Simulation summary

low-density a-InGaZnO4 model with ρ = 4.75 g·cm⁻³, O atom (bonded to 1 In and 2 Ga; 3.52 Å from the defect) at an O vacancy holding one H (charge +1; as H on metal; the missing O was bonded to 2 In and 1 Ga; nearest metals Ga at 1.9 Å, In at 2.4 Å, In at 2.9 Å, Zn at 3.3 Å and Zn at 4.0 Å)
functional: r2SCAN
remark: not checked against measurements; a learned potential made the glass; without the cell's charged background, about 0.2 eV higher per unit of positive charge; with the core hole its sign may differ
initial-state O 1s core-level shift (CLS) from the mean O binding energy in the defect-free film: 0.50 eV
defect-induced initial-state shift in the O 1s binding energy of the same atom: -0.06 eV